Relaxed structures from a DFT study of As on Si's site at the Frank partial of vacancy type in Si (Fd-3m)

They can include metastable forms and reference structures, such as a clean host or a free molecule. Learned potentials proposed many of the starting structures, and made any amorphous part.

The defect in the dipole's cell (AsSi615, charge +1), relaxed in r2SCAN:
616
Lattice="21.269 -20.057 -2.2998 19.0102 20.057 1.6686 0 0 15.3992" pbc="T T T"
Si 31.865 -7.047 -0.556
Si 34.043 -6.045 -0.589
Si 34.053 -3.65 -0.614
Si 29.595 -3.137 -0.613
Si 36.288 -2.788 -0.623
Si 23.001 -13.383 -0.361
Si 23.031 -11.03 -0.365
Si 29.718 -10.59 -0.447
Si 25.259 -10.156 -0.395
Si 25.291 -7.796 -0.393
Si 20.734 -7.302 -0.355
Si 27.48 -6.787 -0.435
Si 27.512 -4.406 -0.415
Si 22.922 -4.222 -0.354
Si 18.59 -1.136 -0.363
Si 18.445 -17.277 -0.34
Si 20.718 -16.523 -0.347
Si 20.746 -14.173 -0.341
Si 16.189 -13.324 -0.303
Si 16.2 -10.962 -0.295
Si 18.482 -10.344 -0.329
Si 18.494 -8.026 -0.336
Si 14.018 -6.884 -0.294
Si 20.721 -4.996 -0.349
Si 14.032 -4.55 -0.329
Si 16.337 -4.171 -0.342
Si 22.742 -1.945 -0.28
Si 11.762 -9.719 -0.196
Si 11.729 -7.33 -0.164
Si 24.841 -1.108 -0.193
Si 7.361 -6.056 -0.085
Si 24.836 1.157 -0.108
Si 7.394 -3.637 -0.043
Si 9.662 -2.887 -0.048
Si 2.823 -0.381 0.042
Si 27.112 1.388 0.042
Si 7.313 0.44 0.13
Si 9.548 -0.347 0.241
Si 30.737 0.365 1.079
Si 32.971 -0.426 1.189
Si 30.738 -3.882 1.32
Si 32.918 -2.863 1.307
Si 13.176 -1.368 1.276
Si 39.708 -0.38 1.303
Si 37.461 0.395 1.278
Si 30.724 -6.313 1.369
Si 15.455 -1.137 1.435
Si 30.624 2.906 1.369
Si 32.893 3.654 1.364
Si 32.925 6.073 1.406
Si 26.373 -13.252 1.537
Si 26.4 -10.875 1.525
Si 28.579 -9.871 1.483
Si 28.617 -7.48 1.479
Si 24.124 -7.138 1.54
Si 26.31 -3.857 1.534
Si 15.427 1.128 1.531
Si 28.557 7.349 1.485
Si 28.524 9.737 1.517
Si 21.867 -17.287 1.575
Si 24.124 -16.487 1.568
Si 17.323 -14.125 1.613
Si 24.146 -14.124 1.561
Si 19.6 -13.423 1.589
Si 19.625 -11.085 1.591
Si 21.879 -10.316 1.565
Si 15.11 -10.098 1.638
Si 21.897 -7.984 1.565
Si 15.105 -7.754 1.626
Si 17.395 -7.245 1.592
Si 17.413 -4.947 1.583
Si 24.122 -4.811 1.559
Si 19.63 -4.228 1.579
Si 12.964 -3.657 1.594
Si 19.6 -1.923 1.571
Si 21.74 -1.147 1.638
Si 17.534 1.951 1.607
Si 26.252 4.568 1.65
Si 26.268 6.903 1.614
Si 21.804 10.355 1.648
Si 24.084 10.977 1.615
Si 24.097 13.339 1.624
Si 12.837 -10.65 1.711
Si 26.074 -1.572 1.724
Si 21.693 1.152 1.684
Si 17.357 4.229 1.679
Si 23.947 4.189 1.663
Si 12.773 4.425 1.74
Si 19.556 5.007 1.671
Si 19.549 7.313 1.676
Si 14.993 7.809 1.714
Si 21.789 8.035 1.654
Si 15.026 10.169 1.715
Si 17.254 11.043 1.686
Si 17.285 13.395 1.682
Si 19.54 14.185 1.662
Si 19.569 16.536 1.668
Si 21.841 17.291 1.66
Si 8.415 -7.001 1.823
Si 10.659 -6.372 1.786
Si 10.661 -3.952 1.835
Si 23.833 1.92 1.793
Si 12.802 6.803 1.754
Si 10.568 10.604 1.767
Si 3.98 -3.553 1.91
Si 6.25 -2.803 1.899
Si 3.998 2.802 1.944
Si 10.693 3.149 1.933
Si 6.233 3.663 1.935
Si 6.244 6.058 1.91
Si 8.421 7.061 1.877
Si 6.198 -0.389 2.029
Si 27.687 0.134 2.021
Si 3.962 0.408 1.979
Si 10.566 0.682 2.223
Si 29.722 -0.668 2.947
Si 12.604 -0.119 3.144
Si 34.087 0.405 3.141
Si 34.053 -3.65 3.236
Si 29.593 -3.134 3.238
Si 36.287 -2.788 3.227
Si 36.323 -0.394 3.191
Si 31.864 -7.046 3.293
Si 34.042 -6.045 3.261
Si 34.036 2.818 3.271
Si 36.306 3.568 3.26
Si 29.626 3.972 3.335
Si 31.871 7.019 3.347
Si 29.716 -10.587 3.403
Si 27.481 -6.788 3.417
Si 27.513 -4.41 3.433
Si 16.447 -1.902 3.381
Si 29.628 6.392 3.384
Si 18.445 -17.277 3.51
Si 20.718 -16.523 3.503
Si 20.746 -14.173 3.509
Si 23.001 -13.383 3.489
Si 16.189 -13.324 3.546
Si 23.031 -11.03 3.485
Si 18.482 -10.343 3.521
Si 25.259 -10.156 3.456
Si 18.495 -8.025 3.514
Si 25.292 -7.797 3.456
Si 20.734 -7.3 3.494
Si 20.725 -4.994 3.499
Si 14.032 -4.55 3.521
Si 16.337 -4.172 3.507
Si 22.924 -4.216 3.491
Si 18.588 -1.136 3.486
Si 18.538 1.164 3.536
Si 14.22 1.585 3.451
Si 25.179 7.77 3.544
Si 25.176 10.115 3.532
Si 27.448 10.668 3.46
Si 16.2 -10.962 3.555
Si 14.017 -6.884 3.556
Si 22.751 -1.938 3.562
Si 24.856 -1.11 3.641
Si 20.679 1.938 3.598
Si 27.323 3.676 3.575
Si 13.973 3.871 3.639
Si 20.65 4.243 3.592
Si 16.162 4.822 3.615
Si 22.868 4.963 3.586
Si 16.16 7.149 3.631
Si 22.89 7.26 3.577
Si 18.386 7.996 3.606
Si 18.406 10.328 3.606
Si 13.885 10.889 3.645
Si 20.66 11.095 3.579
Si 13.913 13.266 3.633
Si 20.686 13.435 3.581
Si 16.14 14.137 3.61
Si 22.963 14.139 3.557
Si 16.161 16.501 3.602
Si 18.419 17.3 3.595
Si 11.762 -9.719 3.653
Si 11.729 -7.33 3.686
Si 24.835 1.154 3.734
Si 11.667 7.498 3.691
Si 11.705 9.888 3.686
Si 7.361 -6.056 3.765
Si 7.394 -3.637 3.806
Si 9.662 -2.887 3.802
Si 9.561 6.329 3.801
Si 2.823 -0.381 3.892
Si 0.577 0.393 3.867
Si 27.112 1.387 3.885
Si 7.368 2.877 3.863
Si 9.548 3.897 3.851
Si 7.313 0.44 3.98
Si 9.548 -0.348 4.091
Si 30.74 0.365 4.927
Si 32.973 -0.426 5.04
Si 13.176 -1.368 5.127
Si 37.461 0.395 5.128
Si 30.724 -6.313 5.22
Si 30.738 -3.882 5.169
Si 32.918 -2.863 5.157
Si 39.708 -0.38 5.153
Si 30.625 2.905 5.217
Si 32.894 3.654 5.213
Si 28.579 -9.871 5.336
Si 28.617 -7.479 5.331
Si 15.454 -1.138 5.285
Si 32.925 6.073 5.255
Si 28.557 7.349 5.334
Si 21.867 -17.287 5.425
Si 24.124 -16.487 5.418
Si 24.146 -14.124 5.411
Si 19.6 -13.423 5.438
Si 26.373 -13.252 5.387
Si 19.625 -11.084 5.44
Si 26.401 -10.875 5.375
Si 21.879 -10.316 5.414
Si 21.897 -7.983 5.413
Si 17.395 -7.245 5.442
Si 24.124 -7.137 5.389
Si 17.413 -4.947 5.432
Si 24.122 -4.81 5.403
Si 19.63 -4.228 5.426
Si 26.309 -3.857 5.381
Si 12.964 -3.657 5.444
Si 19.601 -1.923 5.419
Si 15.427 1.128 5.382
Si 28.524 9.737 5.366
Si 17.323 -14.125 5.463
Si 15.11 -10.098 5.488
Si 15.105 -7.754 5.475
Si 21.741 -1.147 5.478
Si 21.692 1.152 5.531
Si 17.534 1.951 5.456
Si 17.356 4.229 5.53
Si 23.947 4.19 5.512
Si 26.252 4.568 5.497
Si 19.556 5.007 5.52
Si 26.268 6.902 5.463
Si 19.549 7.313 5.526
Si 21.788 8.036 5.507
Si 21.803 10.356 5.5
Si 17.254 11.043 5.535
Si 24.084 10.977 5.465
Si 24.097 13.339 5.474
Si 17.284 13.395 5.531
Si 19.54 14.185 5.511
Si 19.568 16.536 5.517
Si 21.841 17.291 5.51
Si 12.837 -10.65 5.56
Si 10.659 -6.372 5.636
Si 26.075 -1.57 5.567
Si 23.832 1.922 5.632
Si 12.773 4.425 5.589
Si 12.802 6.803 5.603
Si 14.993 7.81 5.564
Si 15.026 10.169 5.564
Si 10.567 10.605 5.617
Si 8.415 -7.001 5.673
Si 10.661 -3.953 5.685
Si 6.25 -2.803 5.748
Si 8.42 7.063 5.727
Si 3.98 -3.553 5.759
Si 3.961 0.408 5.829
Si 3.998 2.802 5.793
Si 10.692 3.149 5.783
Si 6.233 3.664 5.785
Si 6.243 6.059 5.759
Si 6.198 -0.389 5.879
Si 27.689 0.135 5.865
Si 10.565 0.682 6.072
Si 29.723 -0.666 6.796
Si 36.324 -0.394 7.041
Si 12.602 -0.118 6.994
Si 34.088 0.405 6.99
Si 31.866 -7.047 7.142
Si 34.043 -6.045 7.11
Si 34.054 -3.65 7.085
Si 29.595 -3.132 7.088
Si 36.288 -2.788 7.077
Si 34.036 2.819 7.121
Si 36.306 3.568 7.11
Si 16.449 -1.903 7.232
Si 29.628 3.971 7.183
Si 29.628 6.391 7.233
Si 31.871 7.018 7.197
Si 23.002 -13.382 7.339
Si 23.031 -11.03 7.334
Si 29.718 -10.59 7.253
Si 25.259 -10.156 7.306
Si 25.292 -7.796 7.305
Si 20.734 -7.301 7.342
Si 27.481 -6.785 7.27
Si 20.722 -4.995 7.347
Si 27.512 -4.403 7.281
Si 22.922 -4.221 7.335
Si 18.591 -1.135 7.334
Si 14.218 1.585 7.301
Si 27.448 10.667 7.309
Si 18.445 -17.277 7.36
Si 20.718 -16.523 7.353
Si 20.746 -14.173 7.358
Si 16.189 -13.324 7.396
Si 16.2 -10.962 7.405
Si 18.482 -10.344 7.37
Si 18.495 -8.025 7.363
Si 14.017 -6.884 7.406
Si 14.032 -4.55 7.37
Si 16.337 -4.172 7.356
Si 22.744 -1.943 7.405
Si 18.537 1.164 7.386
Si 20.677 1.939 7.444
Si 27.324 3.678 7.423
Si 20.649 4.245 7.442
Si 22.868 4.958 7.438
Si 22.89 7.257 7.43
Si 25.179 7.77 7.393
Si 25.175 10.115 7.382
Si 20.659 11.098 7.429
Si 20.686 13.437 7.431
Si 22.963 14.14 7.407
Si 18.419 17.3 7.445
Si 11.761 -9.719 7.503
Si 11.728 -7.331 7.535
Si 24.845 -1.105 7.476
Si 13.972 3.871 7.489
Si 16.16 4.822 7.464
Si 16.159 7.149 7.481
Si 11.667 7.498 7.541
Si 18.386 7.997 7.455
Si 11.705 9.888 7.535
Si 18.405 10.329 7.455
Si 13.885 10.889 7.495
Si 13.913 13.266 7.483
Si 16.14 14.137 7.459
Si 16.162 16.501 7.451
Si 7.361 -6.056 7.614
Si 24.835 1.159 7.574
Si 7.394 -3.637 7.656
Si 9.662 -2.887 7.652
Si 2.823 -0.381 7.742
Si 0.577 0.393 7.717
Si 27.111 1.388 7.726
Si 7.367 2.878 7.713
Si 9.548 3.897 7.7
Si 9.561 6.329 7.65
Si 7.313 0.441 7.829
Si 9.548 -0.347 7.94
Si 30.743 0.366 8.775
Si 32.975 -0.426 8.89
Si 30.741 -3.883 9.017
Si 32.92 -2.863 9.007
Si 13.174 -1.368 8.976
Si 39.708 -0.38 9.003
Si 37.462 0.395 8.978
Si 30.726 -6.315 9.069
Si 15.451 -1.137 9.134
Si 30.625 2.905 9.065
Si 32.895 3.654 9.063
Si 32.925 6.073 9.105
Si 26.373 -13.253 9.237
Si 26.401 -10.876 9.225
Si 28.58 -9.874 9.184
Si 28.62 -7.484 9.178
Si 24.124 -7.141 9.239
Si 24.115 -4.812 9.249
Si 26.305 -3.868 9.239
Si 15.424 1.128 9.231
Si 28.557 7.348 9.184
Si 28.524 9.737 9.216
Si 21.867 -17.287 9.275
Si 24.124 -16.488 9.268
Si 17.323 -14.125 9.313
Si 24.146 -14.124 9.26
Si 19.6 -13.423 9.288
Si 19.625 -11.084 9.29
Si 21.88 -10.316 9.264
Si 15.11 -10.099 9.338
Si 21.896 -7.983 9.263
Si 15.104 -7.754 9.325
Si 17.394 -7.245 9.291
Si 17.411 -4.948 9.282
Si 19.63 -4.23 9.275
Si 12.964 -3.657 9.293
Si 19.595 -1.925 9.273
Si 21.736 -1.139 9.315
Si 17.531 1.952 9.305
Si 26.252 4.568 9.345
Si 26.267 6.903 9.313
Si 21.803 10.357 9.349
Si 24.084 10.978 9.315
Si 24.097 13.34 9.323
Si 12.836 -10.651 9.41
Si 26.093 -1.571 9.382
Si 21.683 1.159 9.384
Si 17.355 4.23 9.379
Si 23.948 4.187 9.367
Si 12.773 4.425 9.438
Si 19.554 5.008 9.369
Si 19.548 7.315 9.376
Si 14.992 7.81 9.413
Si 21.787 8.039 9.355
Si 15.026 10.169 9.414
Si 17.254 11.043 9.385
Si 17.284 13.396 9.381
Si 19.54 14.186 9.361
Si 19.568 16.537 9.367
Si 21.841 17.291 9.36
Si 8.415 -7.001 9.523
Si 10.658 -6.372 9.485
Si 10.66 -3.953 9.535
Si 23.828 1.913 9.475
Si 12.802 6.803 9.453
Si 10.568 10.604 9.467
Si 3.98 -3.553 9.609
Si 6.25 -2.803 9.598
Si 3.998 2.802 9.643
Si 10.692 3.149 9.632
Si 6.233 3.663 9.634
Si 6.244 6.059 9.609
Si 8.421 7.061 9.577
Si 6.198 -0.389 9.728
Si 27.693 0.145 9.71
Si 3.961 0.408 9.679
Si 10.565 0.682 9.922
Si 29.725 -0.666 10.643
Si 12.602 -0.118 10.844
Si 34.088 0.405 10.841
Si 34.054 -3.65 10.935
Si 29.598 -3.134 10.936
Si 36.288 -2.788 10.927
Si 36.324 -0.394 10.892
Si 31.866 -7.048 10.992
Si 34.043 -6.045 10.96
Si 34.037 2.819 10.971
Si 36.307 3.568 10.96
Si 29.628 3.968 11.034
Si 31.87 7.016 11.047
Si 29.718 -10.59 11.103
Si 27.483 -6.794 11.116
Si 27.52 -4.414 11.13
Si 16.443 -1.903 11.08
Si 29.626 6.39 11.084
Si 18.445 -17.277 11.21
Si 20.718 -16.523 11.202
Si 20.746 -14.173 11.208
Si 23.002 -13.383 11.188
Si 16.19 -13.323 11.246
Si 23.031 -11.031 11.184
Si 18.484 -10.341 11.22
Si 25.259 -10.158 11.155
Si 18.497 -8.022 11.213
Si 25.292 -7.798 11.156
Si 20.738 -7.298 11.193
Si 20.72 -4.989 11.199
Si 14.031 -4.55 11.22
Si 16.336 -4.172 11.206
Si 22.93 -4.226 11.191
Si 18.584 -1.134 11.185
Si 18.532 1.165 11.236
Si 14.217 1.585 11.151
Si 25.178 7.771 11.243
Si 25.175 10.116 11.232
Si 27.448 10.667 11.159
Si 16.201 -10.96 11.254
Si 14.017 -6.885 11.256
Si 22.683 -1.951 11.264
As 24.843 -1.118 11.344
Si 20.671 1.942 11.298
Si 27.321 3.683 11.274
Si 13.971 3.871 11.339
Si 20.647 4.247 11.292
Si 16.16 4.823 11.314
Si 22.866 4.963 11.286
Si 16.159 7.15 11.331
Si 22.889 7.261 11.277
Si 18.385 7.997 11.306
Si 18.405 10.329 11.305
Si 13.885 10.889 11.345
Si 20.659 11.098 11.279
Si 13.913 13.266 11.333
Si 20.686 13.437 11.281
Si 16.14 14.137 11.309
Si 22.963 14.14 11.257
Si 16.162 16.501 11.301
Si 18.419 17.3 11.295
Si 11.761 -9.719 11.353
Si 11.728 -7.331 11.385
Si 24.848 1.199 11.433
Si 11.667 7.497 11.391
Si 11.706 9.887 11.385
Si 7.361 -6.056 11.464
Si 7.393 -3.637 11.506
Si 9.662 -2.887 11.502
Si 9.561 6.328 11.501
Si 2.824 -0.381 11.592
Si 0.577 0.393 11.567
Si 27.125 1.384 11.583
Si 7.367 2.877 11.563
Si 9.548 3.896 11.551
Si 7.313 0.44 11.679
Si 9.548 -0.347 11.79
Si 30.738 0.366 12.628
Si 32.973 -0.426 12.74
Si 13.174 -1.368 12.826
Si 37.462 0.396 12.828
Si 30.725 -6.315 12.918
Si 30.74 -3.884 12.868
Si 32.92 -2.863 12.857
Si 39.708 -0.38 12.853
Si 30.625 2.906 12.919
Si 32.895 3.654 12.914
Si 28.58 -9.874 13.034
Si 28.619 -7.484 13.029
Si 15.451 -1.137 12.985
Si 32.925 6.073 12.955
Si 28.557 7.348 13.034
Si 21.867 -17.287 13.125
Si 24.124 -16.488 13.118
Si 24.146 -14.124 13.11
Si 19.6 -13.423 13.138
Si 26.373 -13.253 13.086
Si 19.625 -11.084 13.14
Si 26.401 -10.876 13.075
Si 21.879 -10.316 13.114
Si 21.896 -7.983 13.114
Si 17.395 -7.245 13.142
Si 24.124 -7.141 13.088
Si 17.411 -4.948 13.132
Si 24.117 -4.813 13.112
Si 19.629 -4.23 13.13
Si 26.309 -3.874 13.074
Si 12.964 -3.657 13.144
Si 19.594 -1.926 13.116
Si 15.425 1.128 13.081
Si 28.524 9.737 13.066
Si 17.323 -14.125 13.162
Si 15.11 -10.098 13.187
Si 15.105 -7.754 13.175
Si 21.734 -1.14 13.202
Si 21.682 1.158 13.231
Si 17.531 1.952 13.158
Si 17.355 4.23 13.229
Si 23.949 4.183 13.205
Si 26.252 4.568 13.201
Si 19.554 5.008 13.221
Si 26.267 6.903 13.162
Si 19.548 7.314 13.226
Si 21.787 8.038 13.205
Si 21.803 10.357 13.199
Si 17.254 11.043 13.235
Si 24.084 10.978 13.165
Si 24.097 13.34 13.173
Si 17.285 13.395 13.231
Si 19.54 14.186 13.211
Si 19.568 16.537 13.217
Si 21.841 17.291 13.21
Si 12.837 -10.65 13.26
Si 10.658 -6.372 13.335
Si 26.093 -1.589 13.317
Si 23.827 1.909 13.349
Si 12.773 4.425 13.289
Si 12.802 6.803 13.303
Si 14.992 7.81 13.264
Si 15.026 10.169 13.264
Si 10.569 10.604 13.317
Si 8.415 -7.001 13.372
Si 10.66 -3.953 13.385
Si 6.25 -2.803 13.448
Si 8.421 7.061 13.427
Si 3.98 -3.553 13.459
Si 3.962 0.408 13.529
Si 3.999 2.802 13.493
Si 10.692 3.149 13.482
Si 6.233 3.663 13.484
Si 6.244 6.058 13.459
Si 6.198 -0.389 13.578
Si 27.689 0.147 13.569
Si 10.565 0.682 13.772
Si 29.722 -0.671 14.495
Si 36.323 -0.394 14.741
Si 12.602 -0.119 14.694
Si 34.087 0.405 14.691
Si 34.036 2.819 14.821
Si 36.306 3.568 14.81
Si 16.448 -1.902 14.929
Si 29.627 3.972 14.885
Si 29.628 6.392 14.934
Si 31.871 7.019 14.897
Si 14.218 1.585 15.002
Si 27.448 10.667 15.009
Si 18.537 1.164 15.085
Si 27.323 3.678 15.126
Si 20.649 4.244 15.141
Si 22.87 4.955 15.134
Si 22.891 7.255 15.124
Si 25.179 7.77 15.094
Si 25.175 10.115 15.081
Si 20.659 11.098 15.129
Si 20.686 13.436 15.131
Si 22.963 14.14 15.107
Si 18.419 17.3 15.145
Si 20.678 1.939 15.153
Si 13.972 3.871 15.189
Si 16.161 4.822 15.165
Si 16.159 7.149 15.181
Si 11.667 7.497 15.241
Si 18.386 7.996 15.156
Si 11.706 9.887 15.236
Si 18.405 10.329 15.155
Si 13.885 10.889 15.195
Si 13.913 13.265 15.183
Si 16.14 14.137 15.159
Si 16.162 16.5 15.152
Si 0.577 0.393 15.417
Si 7.368 2.877 15.413
Si 9.548 3.896 15.401
Si 9.562 6.328 15.351
